NbNiO4 (space group P2/c) by DFT (PBEsol) → enthalpy of formation -1.85 eV atom⁻¹
Pb2GaVO6 (space group P4/mmm) by DFT (PBEsol) → V/N 11.6 A^3/atom